Simulation summary

Formula & Space group & Theory & Remark & Surface formation energy [J m⁻²] \\
\hline
Na3CuTa4O12(211) surface & P-4m2, tetragonal & r²SCAN & perhaps lowered by a distortion & 1.40 \\